First-principles data

The band of the antisymmetric C-H stretch of CH3 bonded to O (4 modes per cell) at the reacting site after the step O-H* + SiPh(OMe)3 → O-SiPh(OMe)2* + MeOH on amorphous SiO2 slab bearing 4.1 OH per square nanometer of surface (1.5 nm² cell) was studied in r2SCAN+rVV10 (remark: such values missed their lab check in r2SCAN+rVV10; one small patch, and a learned potential made the glass; the product may have lower forms), where its harmonic band position averaged over modes with intensities as weights equals 3093 cm^-1, its anharmonic vibrational frequency in the Morse approximation equals 2962 cm^-1 and its vibrational wavenumber in the harmonic approximation with hydrogen exchanged for deuterium equals 2295 cm^-1.
Within DFT-r2SCAN, an O atom (bonded to 1 In and 2 Ga; 2.72 Å from the defect) at interstitial H (charge +1; as a hydroxyl; nearest metals In at 2.7 Å, In at 2.7 Å, Ga at 2.9 Å, In at 3.6 Å and Ga at 4.0 Å) in underdense amorphous InGaZnO4 of density 5.53 g/cm³ (remark: not checked against measurements; a learned potential made the glass; without the cell's charged background, about 0.2 eV higher per unit of positive charge; with the core hole its sign may differ) is found to have an initial-state O 1s core-level shift (CLS) from the mean O binding energy in the defect-free film of -0.22 eV and an initial-state ΔBE(O 1s) vs. the same atom without the defect of -0.31 eV.
an isolated pair of neutral He and Ge atoms (lowest electronic state found, relative to the separate atoms) was studied in scalar-relativistic MP2 (remark: not checked against measurements), where its two-body interaction energy at 1.3 Å separation equals 3.505 eV, its two-body interaction energy at 1.4 Å separation equals 2.390 eV, its two-body interaction energy at 1.5 Å separation equals 1.658 eV, its two-body interaction energy at 1.6 Å separation equals 1.163 eV, its two-body interaction energy at 1.8 Å separation equals 0.575 eV and its two-body interaction energy at 2 Å separation equals 0.275 eV.
gaseous Nb(NtBu)(NEt2) (name: (tert-butylimido)(diethylamido)niobium) was studied in ωB97M-V//ωB97X-D3(BJ) (remark: a ground state's spin is unsure; spin-contaminated), where its energy change on structural relaxation of the anion after vertical electron attachment equals -0.11 eV.